formula	system	functional	remark	energy at s = 0.06 Å relative to the initial state [meV per 4-atom cell]	energy at s = 0.12 Å relative to the initial state [meV per 4-atom cell]	energy at s = 0.18 Å relative to the initial state [meV per 4-atom cell]	energy at s = 0.23 Å relative to the initial state [meV per 4-atom cell]	energy at s = 0.29 Å relative to the initial state [meV per 4-atom cell]
2D SnTe (monolayer, SnS prototype)	uniform polarization reversal at fixed lattice, s is the path length over all atoms	r2SCAN+rVV10	not checked against measurements	1.8	5.7	8.6	10.4	10.7